Calculated properties

## C2 Hg2 N1 P3 (#4)
rVV10 results
remark: doubtful: the cell and its end members may not have kept one structure
excess enthalpy over a mechanical mixture of P21/c HgCN$_{2}$ and P21/c HgCP$_{2}$: -92.89 meV atom⁻¹